Calculated properties

Formula & System & Theory & Remark & Mean bond distance between the zinc atom and its first neighbours [Å] & Displacement of the Zn atom from its ideal lattice site [Å] & Average distance from the original host atom to its nearest neighbors before substitution [Å] \\
\hline
BAs (F-43m) with Zn on 1.56% of the B sites (5.7×10²⁰ cm⁻³) & periodic array of neutral dopants, at the undoped r2SCAN lattice, site symmetry -43m & r2SCAN & not checked against measurements & 2.262 & 0.00 & 2.072 \\
bulk Si (Fd-3m) containing Zn_Si defects at a site fraction of 0.781% (3.9×10²⁰ cm⁻³) & periodic array of neutral dopants, at the undoped r2SCAN lattice, site symmetry -43m & r2SCAN & not checked against measurements & 2.371 & 0.00 & 2.357 \\